Computed values

[B2GP-PLYP-D3(BJ)//ωB97X-D3(BJ)] gas-phase DEA pathway of HfCl4(PH3) with HfCl4⁻ as the ionic fragment and PH3 as the neutral fragment (remark: not checked against measurements): minimum energy thermochemically required for the reaction at 0 K = -0.55 eV
[PBE0-D3(BJ)//ωB97X-D3(BJ)] InCl2 + Cl⁻ channel of DEA to gaseous InCl3 (remark: not checked against measurements): minimum energy thermochemically required for the reaction at 0 K = 0.07 eV
[r²SCAN+rVV10] CF3COOH adsorbed on Si(100)-(2×1), with one Cl on each dimer atom, coverage 0.85 per nm², intact (remark: not checked against measurements; at best metastable, as a reacted form is lower in r2SCAN+rVV10): E_slab+ads − E_slab − E_ads,free = -0.30 eV
[HSE06 ΔSCF on r²SCAN+rVV10 geometries] hydroxyl-covered monoclinic HfO2(-111) with OH densities of 2.3 nm⁻² (terminal) and 2.3 nm⁻² (bridging), Cl atom (in Cl2HHfO; bonded to Hf, and to Hf of the surface) of the adsorbed product of the step O-HfCl3* + H2O → O-HfCl2(OH)* + HCl (earlier: HfCl4 binds at O-H and loses Cl as HCl), coverage 0.76 × 10¹⁴ cm⁻² (remark: not checked against measurements; the product may have lower forms): Cl 2p3/2 BE shift (reference: Cl attached to Hf in HfCl4 vapor) = -2.47 eV
[HSE06] Ge, Sb at a substitutional site, net charge +1 e: direction-independent on-site spring constant k of antimony = 11.7 eV/Å²
[rev-vdW-DF2] SiClI2(ads) → SiI2(ads) + Cl(ads) on Si-terminated CoSi2(111): transition-state Cl–Si bond length for the bond being broken = 2.80 Å, transition-state imaginary-mode wavenumber with immobile slab atoms, sign dropped = 80 cm-1, q_ads(TS), net Bader charge = -0.45 e, ZPVE correction to the forward barrier height = -0.01 eV
[r²SCAN+rVV10] a free-standing (001) film of 6 cation layers cut from polar orthorhombic (Pca21) HfO2, polar axis c, 1×2 cell, with 2 × (OH⁻ added on the positive face and H⁺ added on the negative face), doped with 1 La for Hf and 1 F for O per 52 Å² cell, dopants in the middle layers (remark: not checked against measurements; sensitive to the arrangement of H; its sign can depend on which middle layer the dopants took): ΔE_vac(doped) − ΔE_vac(undoped) with ΔE_vac taken as positive minus negative polar face = -1.12 eV
[PBEsol (partly with r²SCAN force constants) + T-matrix and Boltzmann transport] 3C-CSi (F-43m), B substituting for C, q = -1, defect density 1×10²⁰ cm⁻³, without phonon-carrier scattering (remark: the same calculation in r2SCAN missed its lab check on dopants that give free carriers; the change in the bonds probably reaches beyond the atoms calculated): lattice thermal conductivity at 300 K with defect scattering from the mass difference only = 482 W/(m K)
[B2GP-PLYP-D3(BJ)//ωB97X-D3(BJ)] gas-phase dissociation Si(NMe2)(OMe)3 → Si(NMe2)(OMe)2 + OCH3 (remark: not checked against measurements): 0 K bond dissociation energy = 5.24 eV
[r²SCAN with a full core hole] a-InGaZnO4 (cooling rate 270 K/ps), O atom (neighbours Zn at 1.91 Å (which has 4 O), Zn at 1.95 Å (3 O), Zn at 2.05 Å (4 O), In at 2.23 Å (5 O); 2.68 Å from the defect) at an O vacancy (charge 0; the missing O was bonded to 2 In, 1 Ga and 1 Zn; nearest metals Ga at 1.6 Å, In at 1.9 Å, Zn at 2.0 Å, In at 2.3 Å and In at 3.6 Å), 1 eV broadening applied, energy calibrant: measured ZnO peak (remark: such values missed their lab check; a learned potential made the glass): photon energy at which the O K-edge absorption cross section first reaches 0.25 Mb = 532.09 eV, absorption-weighted mean photon energy ⟨E⟩ at the O K edge from 528 to 548 eV = 538.39 eV, O K-edge XAS peak position (1st of 2 peaks) = 535.3 eV, energy of the 2nd of 2 peaks in the O K-edge XANES = 546.6 eV
[transition-state theory on optB88-vdW//r²SCAN+rVV10] OH-terminated amorphous SiO2 (4.1 OH nm⁻²), (cyclopentadienyl)trimethoxohafnium adsorbed, 1.45 nm² supercell, gas pressure 10 Pa (remark: not checked against measurements; one patch of a glass that a learned potential made; the slab has a lower form): log10(equilibrium coverage) of the molecularly adsorbed species at 250 °C, as a fraction of sites and with reactions neglected = -2.9
[RPBE//rev-vdW-DF2] TaF2* + H* → TaF* + HF* on Al-terminated Al3Ta(110) (remark: this method puts whole depositions too far uphill): reaction energy at infinite separation of the adsorbed species = 1.30 eV